Within r²SCAN+D3(BJ)-ATM, a neutral N vacancy in TiMoCN [P63mc] (32-atom cell, from the pure elements) is found to have a formation energy E$_{f}$ of 2.49 eV.

A neutral Co vacancy in RaCo2F6 [P-31m] (27-atom cell) was studied in DFT (PBEsol), where its average outward displacement of the defect's nearest neighbors equals 0.356 Å and its maximum change in position of a host atom equals 0.520 Å.

Within DFT (PBEsol), hexagonal Hf$_{4}$GaAsN$_{2}$ [P-6m2, No. 187] (remark: without LO-TO splitting) is found to have an ω$_{max}$(Γ) of 517 cm-1.

Within HISS, the (10-10) surface of NiCu5 [P-3m1] (6.5 Å film) (remark: doubtful: it includes the strain energy of another functional's geometry) is found to have a surface energy of 1.43 J m-2.